SrFeSn2Ge (I4mm) was studied in PBEsol, where its bulk modulus equals 65 GPa.
Within SevenNet-l3i5 (machine-learned potential), Ta2Pd2AlIn (P-4m2) is found to have a bulk modulus of 146 GPa.
Within PET-OMat-S (machine-learned potential), GaNbO$_4$ (gallium orthoniobate) (Cmmm, No. 65) is found to have a bulk modulus of 172 GPa.
Within optB88-vdW, BaCaSbH (P63mc) is found to have a bulk modulus of 29 GPa.
Co4Cu5 (I4/mmm) was studied in MACE-MPA-0 (machine-learned potential), where its bulk modulus equals 153 GPa.
ordered In$_{0.25}$Al$_{0.5}$Ga$_{0.25}$Sb$_{0.75}$As$_{0.25}$ (Pm, No. 6) was studied in PET-OMat-S (machine-learned potential), where its bulk modulus equals 47 GPa.
B2AsBi (R3m) (on the lattice of B2AsSb) was studied in r2SCAN, where its bulk modulus equals 139 GPa.
Within PET-MAD-S 1.6 (machine-learned potential), As2 La4 Sb1 Te1 (P2/m, No. 10) is found to have a bulk modulus of 54 GPa.